First-principles data

Calculations on VZn$_{4}$Zr in P4/mmm with r²SCAN yield a shear modulus of 50 GPa and a Young's modulus of 129 GPa.
With r²SCAN, we obtain for B$_{3}$C$_{13}$Rb$_{2}$ in P6/mmm a shear modulus of 60 GPa and a Young's modulus of 149 GPa.